According to r2SCAN, a Mg atom occupying a Zn lattice site ($\mathrm{Mg_{Zn}}$) in cubic ScCo$_4$Zn (F$\bar{4}$3m) (1 in 4) has an electronic density of states near the Fermi level (within about 0.4 eV) of 0.853 states/eV per atom, a spin polarization near the Fermi level of -53.62 %, a total magnetization of the cell of 23.34 μ_B and a highest spin moment of any atom of 1.758 μ_B.
At the r²SCAN+rVV10 level, trigonal BaCuO$_6$I (P312) shows a highest spin moment of any atom of 1.013 μ_B.
At the HISS level, the (010) surface of TaNi4Ga (C2/m) (11.7 Å film) (remark: doubtful: it includes the strain energy of another functional's geometry) shows an E$_{surf}$ of 2.41 J/m^2.
According to HSEsol, a sheet of TlNbOBr4 (C2) (2 layers) has a calculated band gap E$_g$ of 1.83 eV.